DFT results

tetragonal Nb₅Mo (P4/mmm) / PBEsol / density of states within about 0.2 eV of the Fermi energy: 1.147 states/eV per atom / shear modulus (VRH average): 43.88 GPa / Young's modulus (Voigt–Reuss–Hill average): 122.5 GPa / elastic tensor component C11: 305.4 GPa / elastic tensor component C12: 146.9 GPa / elastic tensor component C13: 143.2 GPa
monoclinic TiS₂ (C2/m), nanosheet, 3-layer / rVV10 / density of states within about 0.2 eV of the Fermi energy: 0.123 states/eV per atom